DFT results

With HSE, we obtain for LaYO3 [R-3] a calculated lowest direct bandgap of 5.879 eV.
Calculations on Ba<sub>6</sub>Bi<sub>3</sub>Br<sub>2</sub>I [No. 12] (on the lattice of Sr6Bi3IBr2) with r²SCAN yield a minimum optical phonon frequency ω<sub>min</sub> at the Γ point (imaginary modes negative) of 42.70 1/cm.
With HSE, we obtain for LaO<sub>6</sub>RuSr<sub>2</sub> [No. 148] (remark: not the ground state) a calculated E<sub>gap</sub> of 2.34 eV.
With GGA-PBEsol, we obtain for Au3In [Pm-3m] an electronic density of states near the Fermi level (within about 0.2 eV) of 0.305 states/eV per atom, a Fermi-surface average of v<sub>F</sub> of 12.15 10⁵ m/s, a Drude plasma energy ħω_p averaged over directions of 8.222 eV and an orientation-averaged ρλ product of 8.893 10⁻¹⁶ Ω m².
Calculations on MgYIr2Ga2 [P-3m1] (-2% biaxial strain in the (0001) plane) with SCAN+rVV10 yield an atomic volume of 16.8 Å³/atom.
Calculations on BC<sub>4</sub>CuN<sub>4</sub> [No. 215] (+1.2% biaxial strain in the (111) plane) with DFT-LDA yield a calculated E<sub>gap</sub> of 3.38 eV.
With optB88-vdW, we obtain for Ru<sub>5</sub>Si<sub>4</sub>Ta [No. 123] a formation enthalpy of -0.41 eV/atom.
With GGA-PBEsol, we obtain for AgBi<sub>2</sub>CoIn<sub>2</sub> [No. 22] a minimum optical phonon frequency ω<sub>min</sub> at the Γ point (imaginary modes negative) of 27.70 1/cm.
Calculations on InIrS [No. 31] with PET-OMat-S (machine-learned potential) yield a minimum optical phonon frequency ω<sub>min</sub> at the Γ point (imaginary modes negative) of 71.75 1/cm, an average κ<sub>L</sub> at 300 K of 6.072 W/m·K and an isotropic average of the lattice thermal conductivity tensor at 300 K in the absence of isotopic disorder of 6.193 W/m·K.
Calculations on AuPt [No. 187] with N12 (remark: without LO-TO splitting) yield a highest-frequency Γ mode without LO–TO splitting of 126 1/cm.
Calculations on TaTiW [No. 38] (on the lattice of TaWMo) with GGA-PBEsol yield an electron-phonon mass enhancement parameter λ of 0.705 and an electron mean free path (EMFP) at 300 K of 3.563 nm.
With HSE, we obtain for Mg<sub>3</sub>O<sub>4</sub>Sr [No. 65] a calculated lowest direct bandgap of 4.821 eV.